Computed values

Task: estimate the HSE06 hybrid DFT result for orthorhombic RhOF [Pmmn, orthorhombic].
Answer: calculated bandgap 2.12 eV

Q: What does r2SCAN+rVV10 give for tetragonal CdI [I4/mmm, tetragonal]?
A: The volumetric mass density is 5.86 g/cm³, the decomposition energy ΔEd (compound minus competing phases) is 130 meV per atom and the E_coh is 1.79 eV atom⁻¹.

Task: estimate the r2SCAN+rVV10 result for the (101) surface of Na3LiSi2O6 [P21].
Answer: surface energy σ 1.06 J m⁻²

Task: estimate the r2SCAN+rVV10 result for monoclinic KSiHS [P2_1/m, monoclinic].
Answer: volume per atom 21.0 A^3/atom

Task: estimate the r2SCAN+rVV10 result for the tetragonal AcAlN2(001) surface [P4/nmm, tetragonal].
Answer: surface energy σ 1.24 J m⁻²

Q: What does r2SCAN meta-GGA give for orthorhombic LaAl4 [Imma, orthorhombic]?
A: The volumetric mass density is 3.93 g/cm³, the decomposition energy ΔEd (compound minus competing phases) is 43 meV per atom, the E_coh is 4.00 eV atom⁻¹ and the electronic density of states at the Fermi level N(EF) is 0.30 per eV per atom.
In experiments on LaAl4 (rhombic), the density is 4.167 g/cm³ (X-ray density).

Task: estimate the HSE06, with the vacuum from r2SCAN+rVV10 result for the orthorhombic PbBiO2Br(010) surface [Cmcm, orthorhombic].
Answer: IP (HSE06) 6.99 eV and EA (HSE06, most stable surface) 4.26 eV

Task: estimate the r2SCAN meta-GGA result for ZnAc2O4 [Cmce].
Answer: enthalpy of formation -3.02 eV atom⁻¹

Q: What does DD-r2SCANH with spin-orbit coupling give for orthorhombic NaMoO2(PO4) [Fddd, orthorhombic]?
A: The calculated bandgap is 6.39 eV.

Q: What does r2SCAN, against HSE06's band edges give for the H_i defect in cubic Ca2OsH6 [Fm-3m, cubic]?
A: The Hi donor level below the CBM is 0.92 eV, the acceptor ionization energy ΔEA from the valence band edge is 3.07 eV and the deepest defect level measured from the nearest band edge is 0.92 eV.

Task: estimate the r2SCAN meta-GGA result for CsAu2Sn2 [I4/mmm].
Answer: enthalpy of formation -0.24 eV atom⁻¹

Task: estimate the r2SCANh result for cubic Ag3NbTe4 [P-43m, cubic].
Answer: enthalpy of formation -0.35 eV atom⁻¹

Task: estimate the r2SCAN result for Cu2O grown at 1100 °C (anion share 1) with K at a doping level of 10^18.5 cm⁻³.
Answer: acceptor ionization energy EA 0.145 eV

Task: estimate the r2SCAN meta-GGA result for UO3 [P6/mmm].
Answer: enthalpy of formation -3.20 eV atom⁻¹
Measurements on UO3 (orthorhombic) find a formation enthalpy of -1223.8 kJ/mol (298 K).

Task: estimate the r2SCAN+rVV10 result for monoclinic Na3YBr6 [C2/m, monoclinic].
Answer: calculated bandgap 4.67 eV

Task: estimate the PBE (five facets) result for AgMg (B2) with Mg richness of 0.8.
Answer: area fraction of the dominant facets 54.0 %